Task: estimate the GGA-PBEsol result for the (010) surface of R-Nb2O5 [C2/m] (3.8 Å film).
Answer: specific surface energy 0.59 J m-2

Q: What does r2SCAN+rVV10 give for the (110) face of Ir3InAl2 [P4/mmm, #123] (6.3 Å thick) (remark: doubtful: it includes the strain energy of another functional's geometry)?
A: The specific surface energy is 2.33 J m-2.

Task: estimate the r²SCAN result for the (001) surface of Sn2HgS3 [I4/mmm] (17.7 Å film).
Answer: specific surface energy 0.24 J m-2

Task: estimate the HSE06 result for the (110) surface of NbW2Mo [F-43m] (11.2 Å film) (remark: doubtful: it includes the strain energy of another functional's geometry).
Answer: specific surface energy 3.36 J m-2